Calculated properties

When CaAg2GeO4 (I-42m) (+0.8% uniaxial strain along [100]) is calculated with LDA, the CBM effective mass is 0.22 m_e. We ran LDA+SOC on rock-salt NaBr (at a pressure of 1.5 GPa) and found that its CBM effective mass is 0.29 m_e. When RbOH (#63) is calculated with r²SCAN, the CBM effective mass is 0.45 m_e. When Ti2ZrPb3O9 (#25) (+2% biaxial strain in (001), no Poisson relaxation) is calculated with r²SCAN (remark: doubtful), the CBM effective mass is 1.31 m_e. We ran GGA-PBE on Ga4P3As (#38) (at a pressure of 6 GPa) and found that its CBM effective mass is 0.35 m_e. When baddeleyite-type NbNO (P21/c) (+3% biaxial strain in the (001) plane, other dimensions held) is calculated with GGA-PBEsol (remark: doubtful), the CBM effective mass is 0.76 m_e. When Sb2STe2 (#160) is calculated with PBEsol+D3(BJ) (remark: doubtful), the CBM effective mass is 0.14 m_e. We ran RPBE on SnZrCa2O6 (#38) and found that its CBM effective mass is 0.52 m_e. When PbGeBr2I2 (#166) is calculated with LDA, the CBM effective mass is 0.36 m_e. We ran GGA-PBEsol on Al4Sb3As (P-43m) and found that its CBM effective mass is 0.17 m_e. We ran LDA on ScBiSb2Te6 (#160) (remark: doubtful) and found that its CBM effective mass is 0.56 m_e. When SnCl4 (#13) ((001) biaxial strain, ε = +0.8%) is calculated with r²SCAN+D3(BJ) (remark: doubtful), the CBM effective mass is 0.85 m_e. We ran GGA-PBE on Nb2KNaO6 (#146) and found that its CBM effective mass is 0.69 m_e. We ran GGA-PBEsol on Ca2ZrTiO6 (P4/mmm) and found that its CBM effective mass is 0.58 m_e. We ran optB88-vdW on KRb2AsF6 (#225) (lattice parameters set to Rb2KInF6 values) (remark: doubtful) and found that its CBM effective mass is 1.27 m_e. When ZnTeO4 (F-43m) is calculated with r²SCAN, the CBM effective mass is 0.32 m_e.